DFT results

Compound & Symmetry & Method & Heat of formation [eV/atom] \\
\hline
tetragonal Sr$_{2}$AgCuS$_{2}$F$_{2}$ & No. 115 & DFT (r2SCAN) & -2.25 \\